Simulation summary

r2SCANh predicts that Y7MgNb8O32 in P1 has a largest atom-resolved magnetic moment of 0.64 Bohr magnetons and a magnetisation μ_0M of 0.02 T.
r2SCAN predicts that Sc7ZrB24O48 in P1 has an enthalpy of formation of -2.85 eV atom⁻¹.
r2SCAN predicts that neutral Va_O in Li2CaO2 in P-3m1 has a net magnetic moment of the vacancy supercell relative to the pristine supercell of 0.00 Bohr magnetons.
r2SCAN gives the NiHf2N2(110) surface in I4/mmm (remark: on (110), next to Hf and Ni) a r2SCAN energy of H2 fragments coadsorbed on neighboring sites of -0.83 eV.
r2SCAN predicts that Bi7O6F9 in Aem2 has a density ρ of 8.32 g cm⁻³, a formation energy with respect to competing phases of 50 meV per atom and a cohesive energy E_c of 3.89 eV atom⁻¹.
r2SCAN gives Pd2CdAl in Fm-3m an average volume per atom of 15.6 A^3/atom.
the study of a defect (r2SCAN, against HSE06's band edges) predicts that O_i in CuHg2AlS4 in I-4 has a defect formation energy for a midgap Fermi level, minimized over the allowed atomic chemical potentials of 2.52 eV and an interstitial formation energy at mid-gap (elemental reference) of -0.81 eV.
r2SCAN+rVV10 predicts that Tl9SbTe6 in I4 has a density ρ of 8.73 g cm⁻³, a formation energy with respect to competing phases of -16 meV per atom and a cohesive energy E_c of 2.75 eV atom⁻¹.